Computed values

According to HSE06, the lithium silver gallium selenide LiAgGa2Se4 (I-4, tetragonal) has an effective mass of electrons of 0.18 m0.
At the PBEsol level, alpha-quartz SiO2 (at p = 4.5 GPa) shows a bulk modulus B of 56 GPa. In experiments on SiO2 (quartz, P3121) at ambient pressure, the bulk modulus is 36.5 GPa (isotropic polycrystalline average).